{"compound": "rock-salt barium monoxide", "space_group": "Fm-3m", "system": "no spin", "method": "r2SCAN", "ΔEf [eV atom⁻¹]": -2.76, "expt.": "BaO (Fm-3m): formation enthalpy = -133 kcal/mol (298 K)"}
{"compound": "ZrMoO4", "space_group": "P-421m", "method": "r2SCAN", "ΔEf [eV atom⁻¹]": -2.87}
{"compound": "HoGaAl", "space_group": "C2/m", "system": "no spin", "method": "r2SCAN", "ΔEf [eV atom⁻¹]": -0.64}
{"compound": "Cu3O4Si", "space_group": "C2", "method": "HSE06", "ΔEf [eV atom⁻¹]": -1.32}
{"compound": "Pd3Si3Ti", "space_group": "Cmcm", "method": "r2SCAN", "ΔEf [eV atom⁻¹]": -0.62}
{"compound": "Ga2Mg2O5", "space_group": "Pbam", "method": "r2SCAN", "ΔEf [eV atom⁻¹]": -2.44}
{"compound": "O6SiSr2Ti", "space_group": "P21", "method": "r2SCAN", "ΔEf [eV atom⁻¹]": -3.27}
{"compound": "NbO6V2", "space_group": "P21/c", "method": "r2SCAN+U", "ΔEf [eV atom⁻¹]": -2.71}
{"compound": "AuInRb4Sn3", "space_group": "Cc", "method": "r2SCAN", "ΔEf [eV atom⁻¹]": -0.38}
{"compound": "BiFMg2Se3", "space_group": "C2/m", "method": "r2SCAN+rVV10", "ΔEf [eV atom⁻¹]": -1.53}
{"compound": "Li4IrO4", "space_group": "C2/m", "method": "r2SCAN", "ΔEf [eV atom⁻¹]": -1.60}
{"compound": "La2O4Si", "space_group": "P-1", "method": "r2SCAN", "ΔEf [eV atom⁻¹]": -3.34}
{"compound": "CuZn2O3", "space_group": "P-4m2", "method": "r2SCAN", "ΔEf [eV atom⁻¹]": -1.30}
{"compound": "Cs4InLiSn3", "space_group": "Cc", "method": "r2SCAN", "ΔEf [eV atom⁻¹]": -0.38}
{"compound": "RuSiTi2", "space_group": "P31m", "system": "no spin", "method": "r2SCAN", "ΔEf [eV atom⁻¹]": -0.76}
{"compound": "Mo2CrSi2", "space_group": "P4/mbm", "method": "PBEsol", "ΔEf [eV atom⁻¹]": -0.27}
{"compound": "BeTe5Zn4", "space_group": "R3m", "method": "HSE06+D3", "ΔEf [eV atom⁻¹]": -0.49}
{"compound": "GeSe", "space_group": "P63mc", "method": "optB86b-vdW", "ΔEf [eV atom⁻¹]": -0.21, "expt.": "GeSe (Pnma): formation enthalpy = -50.3 kJ/mol, or -0.261 eV/atom (298.15 K, fluorine combustion calorimetry)"}
{"compound": "Ba3P3Ru", "space_group": "Pnma", "method": "r2SCAN", "ΔEf [eV atom⁻¹]": -0.99}
{"compound": "BiTa7", "space_group": "P4/nmm", "system": "no spin", "method": "r2SCAN+rVV10", "ΔEf [eV atom⁻¹]": 0.02}
{"compound": "Fe10Ni2O21Se2", "space_group": "R-3c", "method": "r2SCAN+U+rVV10", "ΔEf [eV atom⁻¹]": -1.45}
{"compound": "Ga3MnO6", "space_group": "P-1", "method": "r2SCAN+U", "ΔEf [eV atom⁻¹]": -2.13}
{"compound": "Se2SnSr", "space_group": "P4/mmm", "method": "r2SCAN+rVV10", "ΔEf [eV atom⁻¹]": -1.40}
{"compound": "Ba2Sr3O5", "space_group": "P-3m1", "method": "r2SCAN", "ΔEf [eV atom⁻¹]": -2.88}